DFT-LDA run on Au2Cd3 [R-3m] finished: energy of formation = -0.1 eV per atom